gamma-Ge3N4 by r²SCAN (remark: doubtful: it includes the strain energy of another functional's geometry) -> energy relative to the P63/m structure 78.01 meV/atom
orthorhombic SnFeGe (#46), antiferromagnetic order between adjacent (110) planes by LDA -> density of states within about 0.4 eV of the Fermi level 0.821 states/eV per atom, largest spin moment on one atom 1.440 μB, energy relative to the ferromagnetic start 120.1 meV per Fe atom
SnO2 (Fd-3m), on the lattice of TiO2 by HSE06 -> theoretical band gap 5.45 eV [experiment: unstrained SnO2 (tetragonal): band gap 3.6 eV (bulk value)]
tetragonal YH2F (#123), at 3 GPa by vdW-DF-C09 -> theoretical smallest direct gap 2.304 eV
ordered Sn0.5Ge0.5Se, 2D sheet by revTPSS -> hole mass (harmonic mean over directions) 0.140 m_e
orthorhombic ordered PtGe0.5Si0.5 (#31) by GGA-PBE -> lattice constant a 3.653 Å, lattice constant b 5.798 Å, lattice constant c 6.092 Å, density 12.63 g/cm³, mean distance to the nearest neighbour 2.483 Å, shortest distance from Ge to its first shell of neighbours 2.523 Å
tetragonal RbAgS (#139) by PW91 -> hole mass (harmonic mean over directions) 1.409 m_e
K3In3Bi2 (P-6m2) by r²SCAN (remark: doubtful: the k-mesh, or the interpolation on it, may be too coarse) -> density 4.766 g/cm³, mean distance to the nearest neighbour 3.303 Å, lattice constant a 5.744 Å, lattice constant c 10.73 Å, mean distance from the In site to its first shell of neighbours 3.664 Å
VMoTe4, 2D sheet by GGA-PBEsol -> density of states within about 0.2 eV of the Fermi level 0.467 states/eV per atom
rhombohedral CdInAlO4 (#160) by MACE-MPA-0 (machine-learned potential) (remark: without LO-TO splitting) -> highest zone-center phonon frequency 635 cm⁻¹
tetragonal RuFe2Co (#123) by SevenNet-0 (machine-learned potential) (remark: doubtful: it relaxed to a cell whose proportions differ from the given one's by over 8%) -> bulk modulus 184 GPa
rhombohedral Sn2PbSi (#160) by rev-vdW-DF2 -> formation energy 0.27 eV per atom
L12 Ni3Si by CHGNet 0.3.0 (machine-learned potential) -> bulk modulus 217 GPa
tetragonal TaVS5 (#107) by PET-MAD-S 1.6 (machine-learned potential) (remark: without LO-TO splitting) -> highest zone-center phonon frequency 465 cm⁻¹
trigonal MgPbSSe (#156) by LDA -> formation energy -0.82 eV per atom
tetragonal In6Sb5Bi (#115) by PET-OMAD-S (machine-learned potential) -> lowest optical phonon at the zone centre (negative if imaginary) 28.81 cm⁻¹